{"formula": "TiRuBr6", "sg": "P-31m", "case": "(0001)-plane biaxial strain: -0.5%", "xc": "r2SCAN+rVV10", "lattice strain perpendicular to the (0001) planes [%]": 0.121}
{"formula": "Be2SnPbAs4", "sg": "I-4", "xc": "PET-OMAD-S (machine-learned potential)", "formation energy per atom [eV per atom]": -0.08}
{"formula": "HfTa3Nb4", "sg": "I4/mmm", "xc": "r2SCAN", "formation energy per atom [eV per atom]": 0.05}
{"formula": "Pb4GeSe2Te3", "sg": "I4mm", "case": "using the Pb4SnSe2Te3 cell parameters", "xc": "HSE06", "nearest-neighbor distance averaged over all atoms [Å]": 2.932, "⟨dNN⟩ (Ge site, 6-fold coordination) [Å]": 3.146}